DFT results

With DFT-r2SCAN, we obtain for TiGeSi2O8 [P3m1, trigonal] (under an applied pressure of 5 GPa) a relative change in volume ΔV/V_0 of -3.639 %.
With SevenNet-0 (machine-learned potential), we obtain for ordered AlP0.5As0.5 [P3m1, trigonal] a lowest ω_opt(Γ) (< 0 if imaginary) of 67.11 cm^-1.
Calculations on epsilon-Hf3N2 with SevenNet-l3i5 (machine-learned potential) yield a volume per atom of 14.0 A^3/atom.
Calculations on ordered Si0.5Ge0.4Sn0.1 [R3m, rhombohedral] (+1.6% (0001) biaxial strain) with DFT-PBE yield a volume per atom of 23.7 A^3/atom.